Ag₂KRbSe₂ (P4mm) by TM (remark: doubtful) => hole conductivity effective mass (directional harmonic mean) 0.800 m_e
Ca2TaNbO7 (Cm) by r2SCAN => hole conductivity effective mass (directional harmonic mean) 1.841 m_e, highest zone-center phonon frequency of the computed cell 892.8 cm⁻¹, mixing enthalpy with respect to C2/m Ca₂Nb₂O₇ and C2/m Ca₂Ta₂O₇ 0.016 meV atom⁻¹
RhNaRb₂I₆ (P3̄m1) by TASK (remark: doubtful) => hole conductivity effective mass (directional harmonic mean) 4.280 m_e
Sn₂Pb₂SeTe₃ (R3̄m) by MS1 (remark: doubtful: the gap is so narrow that the bands may be inverted) => hole conductivity effective mass (directional harmonic mean) 0.061 m_e
Zn₃BeTe₃S (Cm) by r2SCAN => hole conductivity effective mass (directional harmonic mean) 0.297 m_e, highest zone-center phonon frequency of the computed cell 483.4 cm⁻¹, mixing enthalpy with respect to I4̄2m BeZn₃Te₄ and I4̄2m BeZn₃S₄ 34.89 meV atom⁻¹
PtK₂Te₂ (Cmc2₁) by r2SCAN+D3(BJ)-ATM (remark: doubtful) => hole conductivity effective mass (directional harmonic mean) 1.646 m_e
Pb₂TlKBr₆ (R3) by SOGGA => hole conductivity effective mass (directional harmonic mean) 0.402 m_e, G_VRH 4.66 GPa, Hill-averaged Young's modulus 12.99 GPa, stiffness matrix element C11 29.45 GPa, stiffness matrix element C12 20.72 GPa
Sc2InAlN4 (R3m) by r2SCAN => hole conductivity effective mass (directional harmonic mean) 0.631 m_e
AlScAg₂O₄ (P3̄m1), superlattice with a 1 + 1 repeat by PBEsol (remark: doubtful) => hole conductivity effective mass (directional harmonic mean) 0.719 m_e
Rb2AgInI4 (P2/m) by SCAN (remark: doubtful) => hole conductivity effective mass (directional harmonic mean) 1.087 m_e
AuRb₂Br (R3̄m) by TPSS => hole conductivity effective mass (directional harmonic mean) 3.406 m_e
CsSnH (P21/m) by TASK => hole conductivity effective mass (directional harmonic mean) 1.535 m_e
BiYK₂S₄ (P2/m) by mTASK (remark: doubtful) => hole conductivity effective mass (directional harmonic mean) 0.759 m_e
Mg₆SeTe₅ (R3) by r2SCAN => hole conductivity effective mass (directional harmonic mean) 0.541 m_e
LuYPAsO₈ (I4̄m2) by LDA+U => hole conductivity effective mass (directional harmonic mean) 3.123 m_e
Ba4SiGeS4Se4 (Pm) by LDA => hole conductivity effective mass (directional harmonic mean) 0.764 m_e
Zn₃Cd₂MgSe₆ (Cm) by r2SCAN+D3(BJ)-ATM => hole conductivity effective mass (directional harmonic mean) 0.355 m_e
Li₇NaO₄ (Imm2) by HISS => hole conductivity effective mass (directional harmonic mean) 1.709 m_e, highest zone-center phonon frequency of the computed cell 694.0 cm⁻¹
Fr₃AtI₂Br₃Cl₃ (Cm) by PBEsol (remark: doubtful) => hole conductivity effective mass (directional harmonic mean) 1.340 m_e
ZnCu₂Cl₄ (P4̄2m) by r2SCAN => hole conductivity effective mass (directional harmonic mean) 2.043 m_e
CdKRbS₂ (I4̄m2) by r2SCAN => hole conductivity effective mass (directional harmonic mean) 1.686 m_e
Ga₄Cu₂As₂Se₃S (C2) by MVS => hole conductivity effective mass (directional harmonic mean) 0.386 m_e
YRbO₂ (P6₃/mmc) by r2SCAN (remark: doubtful) => hole conductivity effective mass (directional harmonic mean) 1.579 m_e
BiK₂OF₅ (I4mm) by r2SCAN (remark: doubtful: two programs disagree under PBEsol) => hole conductivity effective mass (directional harmonic mean) 4.935 m_e
In₂CdSe₂Te₂ (C2) by SCAN+rVV10 => hole conductivity effective mass (directional harmonic mean) 0.215 m_e
Ca2LaBiO6 (C2/m) by vdW-DF2 => hole conductivity effective mass (directional harmonic mean) 2.043 m_e
MgCdSi2P4 (I-4) by LDA => hole conductivity effective mass (directional harmonic mean) 0.344 m_e
HgCdMg₂S₂Se₂ (Pmm2) by PBEsol (remark: doubtful) => hole conductivity effective mass (directional harmonic mean) 0.344 m_e
Li₃SbS₃Te (R3m) by r2SCAN => hole conductivity effective mass (directional harmonic mean) 1.622 m_e
CsNaAsH (P3m1) by AK13 (remark: doubtful) => hole conductivity effective mass (directional harmonic mean) 2.549 m_e
Y₂Si₃N₆ (C2/m) by r2SCAN (remark: doubtful) => hole conductivity effective mass (directional harmonic mean) 1.109 m_e
Al₆GaSb₇ (I4̄m2) by PBEsol => hole conductivity effective mass (directional harmonic mean) 0.175 m_e, G_VRH 29.37 GPa, Hill-averaged Young's modulus 74.47 GPa, stiffness matrix element C11 98.40 GPa, stiffness matrix element C12 22.67 GPa